{"compound": "Ni6 Rh2 V1", "space_group": "C2/m, #12", "method": "r2SCAN", "mean atomic volume [A^3/atom]": 11.6}
{"compound": "Ra3 Se8 V2", "space_group": "R-3m, #166", "method": "r²SCAN+rVV10", "mean atoms-in-molecules (AIM) charge on Ra [e]": 1.54, "mean atoms-in-molecules (AIM) charge on V [e]": 1.45, "mean atoms-in-molecules (AIM) charge on Se [e]": -0.94}
{"compound": "Gd3 Mg1 O1", "space_group": "Pm-3m, #221", "method": "r2SCAN", "G-modulus [GPa]": 39.8, "elastic modulus [GPa]": 99.6, "Poisson ratio": 0.25, "density [g cm⁻³]": 7.27, "bulk modulus of elasticity [GPa]": 66.8, "A^U": 0.08}
{"compound": "Ba4TiSn3Si12O36", "space_group": "P312", "method": "r2SCAN", "shortest Si–O bond length [angstrom]": 1.61, "shortest Ti–O bond length [angstrom]": 1.95, "shortest Sn–O bond length [angstrom]": 2.04, "shortest Ba–O bond length [angstrom]": 2.76}